CuAu-I ordered GaInAs2 in No. 115, Ga-site Pd, alternating In and Ga (001) planes (real alloy largely random), charge state -1 by r2SCAN (remark: such values missed their lab check; one k-point can split like atoms by about 0.3 eV) => mean As 3d BE shift vs. defect-free bulk in the initial-state approximation (2 atoms 2.4 Å from the defect centre, lower-valued of 2 groups at this distance) -0.27 eV, initial-state chemical shift of the arsenic 3d binding energy, referenced to the perfect lattice, for the atom with the higher value of 2 distinct kinds lying 2.4 Å from the centre of the defect -0.19 eV, initial-state ΔBE(As 3d) vs. defect-free crystal (single atom at r = 2.5 Å from defect center) -0.34 eV, initial-state ΔBE(As 3d) vs. defect-free crystal (single atom at r = 4.9 Å from defect center) -0.23 eV
zinc blende GaAs in No. 216, Ga-site Sc, charge state 0 by r2SCAN (remark: such values missed their lab check; one k-point can split like atoms by about 0.3 eV) => ΔEB(As 3d) relative to the perfect crystal (initial state, mean of 4 atoms 2.6 Å from the defect centre) -0.40 eV, ΔEB(As 3d) relative to the perfect crystal (initial state, mean of 4 atoms 4.7 Å from the defect centre) 0.01 eV